At the PBEsol level, EuAgTeF in P4/nmm (+3% uniaxial strain along [110], other dimensions held) shows a net magnetic moment of 1.75 μB/atom.